First-principles data

| compound | space group | case | theory | atomic volume [Å³/atom] |
|---|---|---|---|---|
| tetragonal Pb4C3Ge | #115 | +1.5% equibiaxial strain in (001) | PBEsol | 21.7 |